First-principles data

Within RPBE//rev-vdW-DF2, the splitting of surface-bound SiF into adsorbed fluorine and silicon atoms on W(110) is found to have an energy barrier for the surface reaction from the adsorbed initial state of 1.13 eV. Within rev-vdW-DF2 with HSE06 band edges, Fe incorporated on the In sublattice (Fe<sub>In</sub>) in InN (using elemental reference phases for the atomic chemical potentials) (remark: an unsure finite-size correction; not checked against measurements) is found to have a formation energy with the Fermi level at midgap of 0.23 eV and an energetically most favorable charge state, Fermi level halfway between VBM and CBM of 3 e. Within r²SCAN on r²SCAN+rVV10 geometries, a surface O atom (bonded to H and Hf, and to Hf of the adsorbate; donating an H bond to Br; 0.1 Å above the adsorbate-free surface's top heavy atom) beside reacted HfBr4 (split into Br3Hf (on Hf and O) and Br (on Hf)) on HfO<sub>2</sub>(-111) (monoclinic, hydroxylated, 2.3 terminal OH nm⁻² + 2.3 bridging OH nm⁻²) (coverage 0.76 × 10¹⁴ cm⁻²) (remark: other products may be lower) is found to have a ground-state Bader charge of O of -1.31 e and a Bader charge of O with the core hole (hole charge included) of -0.82 e. Within CCSD(T)//ωB97X-D3(BJ), the gas-phase dissociative ionization e⁻ + BHCl → BCl + H⁺ + 2 e⁻ (remark: not checked against measurements) is found to have an E<sub>th</sub> (thermochemical, 0 K) of 16.17 eV. Within r²SCAN, ZrBr (R-3m) (remark: without dispersion, so weakly bound layers or chains may lie too far apart) is found to have an a-axis length of the hexagonal cell of 3.534 Å and a c (hexagonal axes) of 28.980 Å. the gas-phase reaction SiBr3Cl → SiBr2Cl + Br was studied in CCSD(T)//PBE0-D3(BJ), where its enthalpy change for the reaction at 298 K equals 371.7 kJ/mol. Hf at a substitutional site (Hf<sub>C</sub>) in C (Fd-3m) (charge 0, atom: C with 4 C at 1.53 to 1.59 Å and 1 Hf at 2.59 Å, 2.6 Å from the defect) was studied in r²SCAN ΔSCF (remark: such values missed their lab check), where its C 1s BE shift vs. pristine crystal equals 0.52 eV, its initial-state component of the carbon 1s XPS chemical shift, referenced to the defect-free host equals 0.68 eV and its screening contribution to the C 1s binding-energy shift with respect to the pristine crystal equals -0.16 eV. rock salt ZrN (J ∥ [1-10] on (110), single crystal, Fuchs-Sondheimer-type diffuse surfaces with p = 0) was studied in r²SCAN + a Boltzmann size-effect model (remark: not checked against measurements; its bulk resistivity comes from a calculation that missed its lab check; the phonons aren't converged), where its thin-film resistivity at 295 K and 5 nm thickness equals 22.3 μΩ-cm, its thin-film resistivity at 295 K and 10 nm thickness equals 17.9 μΩ-cm and its thin-film resistivity at 295 K and 20 nm thickness equals 15.9 μΩ-cm. An O atom (neighbours Zn at 2.00 Å (which has 5 O), In at 2.10 Å (4 O), In at 2.30 Å (5 O), In at 2.31 Å (5 O); 2.6 Å from the defect) at an O vacancy (charge 0; the missing O was bonded to 1 In, 1 Ga and 1 Zn; nearest metals Ga at 1.6 Å, Zn at 1.7 Å, In at 2.3 Å, In at 3.0 Å and Zn at 3.1 Å) in amorphous In-Ga-Zn oxide (In:Ga:Zn = 4:2:3) (1 eV broadening, energy scale calibrated to ZnO's measured peak) was studied in r²SCAN with a full core hole (remark: not checked against measurements; a learned potential made the glass), where its absolute height of the 1st of 3 peaks in the oxygen K-edge absorption spectrum equals 1.19 Mb, its maximum cross-section σ<sub>max</sub> of O K-edge absorption peak 2 of 3 equals 0.70 Mb and its O K-edge XANES peak cross-section (peak 3 of 3) equals 0.45 Mb. SrSnO<sub>3</sub> perovskite (epitaxial (001) film, in-plane biaxial strain of +1%, orthorhombic Pnma) was studied in r²SCAN+rVV10 (remark: not checked against measurements), where its normalized projection of the VBM onto O atoms equals 0.95, its fractional contribution of oxygen to the conduction band edge equals 0.50 and its fractional contribution of tin to the conduction band edge equals 0.46. Within r²SCAN+rVV10, Ce-alloyed polar Pca2₁ ZrO<sub>2</sub> with Ce on 6.25% of cation sites ((111)-oriented film at -3% biaxial strain, single Zr<sub>30</sub>Ce<sub>2</sub>O<sub>64</sub> special quasirandom structure) is found to have a Ce effective coordination number of 6.8, an average bond length of Ce of 2.249 Å, a Zr effective coordination number of 6.7, an average bond length of Zr of 2.126 Å, an O effective coordination number of 3.4 and an average bond length of O of 2.131 Å. Within rev-vdW-DF2, the CH<sub>3</sub>NCH<sub>2</sub>–MoSi<sub>2</sub>(110) adsorption system (tetragonal substrate, molybdenum/silicon surface termination) is found to have a nearest surface Si distance from adsorbate C of 1.94 Å, a nearest surface Mo distance from adsorbate C of 2.64 Å, a nearest surface Si distance from adsorbate N of 1.85 Å, a nearest surface Mo distance from adsorbate N of 2.34 Å, a longest carbon-hydrogen bond length in the adsorbate of 1.15 Å and a C–N bond length in the adsorbate of 1.47 Å. a single Mo adatom on Os(0001) was studied in RPBE (remark: the same calculation in r2SCAN+rVV10 missed its lab check on barriers), where its E<sub>d</sub> (hopping, easiest direction) equals 0.582 eV. Within r²SCAN on HSE06 geometries, Se at a substitutional site (Se<sub>Si</sub>) in Si (charge +1, spin 1/2, about Td symmetry, nucleus: Si with 4 Si at 2.36 Å, 4.5 Å from the atom with the most spin, mean of 6 alike) (remark: the isotropic part lacks core polarization) is found to have an isotropic hyperfine interaction with the ²⁹Si nucleus of -4.49 MHz and an anisotropic HF interaction constant b for ²⁹Si (defined by A∥ = a + 2b) of 0.10 MHz. the gas-phase reaction VO(OtBu)3 → VO(OtBu)2 + OtBu was studied in CCSD(T)//PBE0-D3(BJ) (remark: not checked against measurements), where its BDE at 298 K equals 390.2 kJ/mol. Within scalar-relativistic ωB97M-V, an isolated He⁰–Hg⁰ atom pair (lowest state found, head-on (180° c.m. scattering), c.m. energies) (remark: not checked against measurements) is found to have a minimum approach distance at an energy of 1 eV of 1.975 Å, a minimum approach distance at an energy of 3 eV of 1.610 Å, a minimum approach distance at an energy of 10 eV of 1.246 Å, a minimum approach distance at an energy of 30 eV of 0.962 Å, a minimum approach distance at an energy of 100 eV of 0.690 Å and a minimum approach distance at an energy of 300 eV of 0.4864 Å.